We ran DFT (r2SCAN) on a (120)-oriented tetragonal GeO2 surface (space group I4/m) and found that its surface formation energy is 0.95 J/m². When hexagonal Nb4As3Se (space group P-6m2) is calculated with DFT (r2SCAN), the ΔHf is -0.80 eV atom⁻¹. We ran DFT (r2SCAN) on cubic VCoAs (vanadium cobalt arsenide) (space group F-43m) and found that its G-modulus is 71 GPa and its modulus of elasticity is 185 GPa. We ran DFT-PBEsol on hexagonal YSc2Ti3B12 (yttrium scandium titanium boride) (space group P6/mmm) and found that its electrical resistivity of a square nanowire 8 nm wide at 300 K is 16.9 μΩ·cm. We ran r2SCANh on orthorhombic KHI2 (space group Immm) and found that its ion-clamped dielectric constant is 3.06, its lowest zone-center optical phonon frequency is 46 cm^-1 and its wavenumber of the highest vibrational mode at the Brillouin zone center with TO–LO splitting is 1187 cm^-1. When trigonal SiP (space group P-3m1) (carriers: holes) is calculated with PBEsol, with HSE06's band energies, the mobility of holes along the most favourable axis, computed using full matrix elements is 160 cm²/Vs, the μh ⊥ c (tetragonal, trigonal or hexagonal) is 33 cm²/Vs, the μh along c (tetragonal, trigonal or hexagonal) is 160 cm²/Vs, the p-type weighted mobility μp(md*/m0)^(3/2) is 150 cm²/Vs, the momentum relaxation time τm for holes is 23 fs and the abs(S) at nh = 10¹⁸ cm⁻³ (same model) is 480 μV K⁻¹. We ran DFT (r2SCAN) on orthorhombic Cs2SiO2F2 (space group Pnma) and found that its magnetic moment is 0.00 Bohr magnetons per atom. We ran Boltzmann equation in r2SCAN+U on orthorhombic CdNpO4 (cadmium neptunium oxide) (space group Cmmm) (temperature: 300) (remark: without scattering by spins) and found that its directionally averaged κL at 300 K (BTE, r2SCAN+U) is 9.17 W m-1 K-1 and its smallest eigenvalue of the κ_lat tensor (r2SCAN+U, T = 300 K) is 5.93 W m-1 K-1. We ran r2SCAN with the gap of HSE06, with independent particles on rhombohedral FeCoBe8AlSi (space group R3m) and found that its imaginary refractive index k of the film at 365 nm is 2.53 and its refractive index n of the film at 365 nm is 4.28. When a (0001) slab of hexagonal NbS (niobium sulfide) (space group P-6m2) is calculated with DFT (r2SCAN), the surface formation energy is 1.07 J/m². When a (111) slab of orthorhombic CoNi2Si6 (cobalt nickel silicide) (space group Cmcm) (spin-restricted) is calculated with DFT-PBEsol, the surface formation energy is 1.66 J/m². We ran hybrid DFT (HSE06) on orthorhombic K3InP2 (potassium indium phosphide) (space group Ibam) and found that its calculated VBM–CBM gap is 1.51 eV. When hexagonal ScBeSi (scandium beryllium silicide) (space group P63/mmc) (spin-orbit: if heavy) is calculated with DFT (r2SCAN), the electrical resistivity of a square nanowire 8 nm wide at 300 K (r2SCAN, with any SOC correction) is 25.5 μΩ·cm and the phonon-limited resistivity–density product at 300 K is 43.0 μΩ cm g/cm³. We ran DFT (r2SCAN) on a (20-21)-oriented hexagonal intermetallic YMnCo4 surface (space group P-6m2) and found that its surface formation energy is 2.09 J/m². We ran optB86b-vdW on PF3 (space group P213) and found that its mean atomic volume is 18.2 Å³/atom. When HoCuO3 (space group Pnma) is calculated with r2SCAN+U (remark: 4f levels left out), the calculated absorption onset offset E_onset − Eg is 0.12 eV, the Δn(589 nm) is 0.252 and the 589 nm refractive index is 2.22. We ran DFT (r2SCAN) on a (101)-oriented tetragonal SiAs12O20 surface (space group I-4) (remark: perhaps lowered by a distortion) and found that its surface formation energy is 0.34 J/m². When tetragonal Nb5Ga2Si (niobium gallium silicide) (space group I4/mcm) is calculated with DFT-PBEsol, the mean atomic volume is 16.3 Å³/atom. We ran r2SCAN+U on TiO2-OI (space group Pbca) and found that its bulk modulus K is 247 GPa. When TiO2 (rutile, P42/mnm) is measured, the bulk modulus is 211 GPa. We ran hybrid DFT (HSE06) on orthorhombic NaSi2N3 (space group Cmc21) and found that its calculated lowest direct bandgap is 5.89 eV. When orthorhombic Be2GeSiN4 (space group Pmn21) (temperature: 300, grain: 20) is calculated with Boltzmann equation in r2SCAN, the average κL at 300 K (BTE, r2SCAN) is 79.60 W m-1 K-1, the 300 K lattice thermal conductivity (LTC) in the lowest-κ direction from r2SCAN Boltzmann transport calculations is 68.30 W m-1 K-1, the lattice thermal conductivity anisotropy ratio κ_max/κ_min at 300 K (BTE, r2SCAN) is 1.33, the r2SCAN Boltzmann-equation mean phonon linewidth relative to frequency at 300 K is 0.20 %, the Wigner coherence term as a fraction of the total lattice thermal conductivity at 300 K (r2SCAN, Boltzmann transport) is 0.26 % and the direction-averaged κL (r2SCAN, 300 K, 20 nm grains) is 12.2 W m-1 K-1. When hexagonal V2MoN3 (vanadium molybdenum nitride) (space group P-62m) is calculated with DFT (r2SCAN), the electrical resistivity due to phonon scattering at 300 K in the direction of highest conductivity, calculated with r²SCAN is 10.71 μΩ·cm, the ρ_max/ρ_min over crystal directions in r2SCAN is 1.27, the phonon-limited electrical resistivity at 77 K from the Ziman formula is 0.35 μΩ·cm, the temperature coefficient of the phonon-limited resistivity at 300 K in r2SCAN is 0.517 % per K, the r2SCAN Drude scattering time τ at 300 K is 22.0 fs and the unscreened plasma frequency ωp from the r²SCAN functional is 4.22 eV. We ran r2SCAN+rVV10 on hexagonal In2BiAs2 (indium bismuth arsenide) (space group P-6m2) and found that its ΔHf is -0.04 eV atom⁻¹. When CrHf2Ge2TaN8 (space group P2221) is calculated with DFT-PBEsol, the bulk modulus K is 233 GPa.